{"formula": "TcOsAl₂ intermetallic", "sg": "#129", "xc": "DFT (r2SCAN)", "net magnetic moment μ [μB/atom]": 0.00}
{"formula": "NdIrPt₂Be₂ intermetallic", "sg": "#66", "xc": "r2SCAN+rVV10", "remark": "4f moments left out", "net magnetic moment μ [μB/atom]": 0.00}
{"formula": "TmHg₃ intermetallic", "sg": "#194", "xc": "DFT (r2SCAN)", "remark": "4f moments left out", "net magnetic moment μ [μB/atom]": 0.00}
{"formula": "barium palladium silicide BaPd₂Si₂", "sg": "#139", "xc": "DFT (r2SCAN)", "net magnetic moment μ [μB/atom]": 0.00}